Calculated properties

DD-r²SCAN + one-dimensional multiphonon theory with HSE06 coupling gives interstitial O in m-hafnium(IV) oxide (net spin moment: 0 μB for charge +2, 1 μB for charge +1) (remark: a lower electronic state was found; the host also self-traps holes; such values missed their lab check badly, and real capture can be far faster) a hole-capture cross section of the +1 charge state at 300 K, direct multiphonon process of 1.2e-18 cm².